Al4Si13 (#160), spin polarization neglected by DFT-r2SCAN → average volume per atom 21 Å³/atom
V2NiCu (#139) by DFT-r2SCAN → average volume per atom 12 Å³/atom
Ag2Be2SnS5 (#164) by r2SCAN+rVV10 → average volume per atom 19 Å³/atom
HfWRu (Pmma) by DFT-r2SCAN → average volume per atom 17 Å³/atom
FeMoO3 (#12) by DFT-HSE06 → average volume per atom 12 Å³/atom
V2FeB2 (#127) by DFT-r2SCAN → average volume per atom 9 Å³/atom
Ru3O4 (#10) by DFT-r2SCAN → average volume per atom 11 Å³/atom
YSc2Ge (#14) by DFT-r2SCAN → average volume per atom 24 Å³/atom
HgBe4Se5 (#4) by r2SCAN+rVV10 → average volume per atom 19 Å³/atom
HfSe (#194) by r2SCAN+rVV10 → average volume per atom 19 Å³/atom
Al4SiC2 (#143) by DFT-r2SCAN → average volume per atom 13 Å³/atom
CoInIrS4 (P4122) by r2SCAN+rVV10 → average volume per atom 19 Å³/atom